Computed values

formula; system; method; remark; result
a shorted capacitor of polar (Pca21) Hf0.5Zr0.5O2 (001) between CoAl(110) electrodes; 8 cation planes thick, ordered alloy, CsCl-type CoAl strained to fit the film, abrupt single-domain model, polarization counted from cubic fluorite, polarized from bottom to top, with one O moved from the film's outermost layer into the electrode at the top interface, one per 79 Å², neutral cell, planes counted from the interface that the polarization points away from; r2SCAN+rVV10; "not checked against measurements; the electrode is strained by up to 6.9%"; "g(EF) for cation layer 7 0.0050 per eV per cation; g(EF) for cation layer 8 0.084 per eV per cation"
a-SiO2 slab with 4.1 surface OH per nm²; "reaction O-H* + HfCl4 → O-HfCl3* + HCl at a full inhibitor layer of tris(dimethylamino)(methyl)silane (bound by SiMe(NMe2)3 + H* → SiC5H15N2* + C2H7N; 1.4 per nm²), less one molecule per cell,, 1.45 nm² supercell, gas pressure 10 Pa"; transition-state theory on optB88-vdW//r2SCAN+rVV10; "not checked against measurements; one patch of a glass that a learned potential made; the slab has a lower form; with estimated vibrations"; "kB T² d ln k/dT for the reaction from the adsorbed state at 250 °C 0.60 eV; log10 k_fwd (k_fwd in s⁻¹, adsorbed reactant) at 250 °C 7.4; lg(k_rev/s⁻¹), T = 250 °C 9.3; Arrhenius activation energy for desorption of the gaseous product at 250 °C 0.43 eV; common logarithm of k_des in s⁻¹ for the volatile product at 250 °C 11.4; log10 of the reaction probability per surface collision at 250 °C 0.0"